Simulation summary

FeRhCoSi (F-43m) (-1% [001] uniaxial strain) was studied in r²SCAN, where its lowest optical phonon frequency at Γ (imaginary shown as negative) equals 214.3 cm^-1.
HfTi3C4 (Pm-3m) was studied in HSE (remark: doubtful: it includes the strain energy of another functional's geometry), where its enthalpy of formation equals -0.97 eV/atom.
Within GGA-PBEsol, delafossite AgAlO2 (R-3m) is found to have an elastic modulus C33 of 498.9 GPa, an elastic modulus C44 of 21.20 GPa and a Poisson's ratio (Hill) of 0.331.
BeZnSi2P4 (I-4) was studied in LC-ωPBE, where its cell volume per atom equals 17.3 A^3/atom.
HfPt2Ag (I4/mmm) was studied in HSEsol, where its D(E) averaged from about 0.2 eV below to about 0.2 eV above E_F equals 0.266 states/eV per atom and its mean Fermi speed equals 7.612 10⁵ m/s.
In experiments on Si (crystalline, Fd-3m), the band gap is 1.1 eV. Within HSE12s, Si (P2_1/m) is found to have a calculated energy gap of 0.75 eV.
PdAl2 (Fm-3m) (+1.2% biaxial strain in the (001) plane) was studied in optB88-vdW (remark: without LO-TO splitting), where its highest optical phonon frequency at Γ equals 276 cm^-1.
Within MACE-MPA-0 (machine-learned potential), Ga5AlN4As2 (P3m1) is found to have an enthalpy of formation of -0.02 eV/atom.
Within GGA-PBEsol, ZnN6 (C2) (remark: doubtful) is found to have a CBM effective mass of 1.41 mₑ.
In the lab, unstrained MgTiO3 (geikielite (hexagonal), R-3) shows a refractive index of 2.19 (mean index). Within r²SCAN, LiNbO3-type MgTiO3 (R3c) (+2% [11-20] uniaxial strain) is found to have a lowest optical phonon frequency at Γ (imaginary shown as negative) of 244.3 cm^-1, an average electronic part of the relative permittivity of 4.696 and a long-wavelength index of refraction (isotropic average) of 2.167.
In experiments on unstrained AgAlTe2 (chalcopyrite, I-42d), the band gap is 2.27 eV (direct). Within HSE, chalcopyrite AgAlTe2 (+1.6% [110] uniaxial strain) is found to have a calculated energy gap of 2.03 eV.
Pb2Sn2Se2TeS (Cm) (+1.6% [010] uniaxial strain, lateral dimensions fixed) was studied in r2SCAN0, where its calculated smallest direct gap equals 1.538 eV, its energy difference ΔE with respect to the unstrained lattice equals 1.833 meV/atom and its longitudinal stress in uniaxial tension (+) or compression (−) equals 1.222 GPa.
AgHfPO5 (C2/c) was studied in r²SCAN, where its enthalpy of formation equals -2.54 eV/atom.
PbLaAuSeTe2 (Cmcm) was studied in HSE, where its enthalpy of formation equals -0.97 eV/atom.
Ti2SiGe3 (Cm) was studied in GGA-PBEsol, where its enthalpy of formation equals -0.39 eV/atom.
Within SevenNet-l3i5 (machine-learned potential), MgLa2TlN (P4/mmm) is found to have an enthalpy of formation of -0.71 eV/atom.
Within WC, YRhSi (P4/nmm) is found to have a D(E) averaged from about 0.4 eV below to about 0.4 eV above E_F of 0.677 states/eV per atom.
Experiment gives BN (hexagonal, P63/mmc) a band gap of 6.4 eV (approximate). BN (Fmm2) was studied in HSE, where its calculated energy gap equals 4.62 eV.
Within HSE, Zr5Ru3 (P4/mmm) (-2.25% [110] uniaxial strain) (remark: without LO-TO splitting) is found to have a highest optical phonon frequency at Γ of 264 cm^-1.
Within SCAN0, CsCaP (P4/nmm) (ε_biax = +1% in the (001) plane) is found to have a calculated energy gap of 3.12 eV.
Within HSE, Sc3Ru2Ga (P4/mmm) is found to have a lowest optical phonon frequency at Γ (imaginary shown as negative) of 107.4 cm^-1.
SnGe3S8 (P-4) was studied in MVS, where its CBM effective mass equals 0.90 mₑ.
Within vdW-DF-cx, CrPt2Pd (P4/mmm) is found to have an enthalpy of formation of -0.18 eV/atom.
Within DFT-LDA, KNaS (P6_3/mmc) (remark: doubtful: it relaxed to a cell whose proportions differ from the given one's by over 8%) is found to have a bulk modulus of 26 GPa.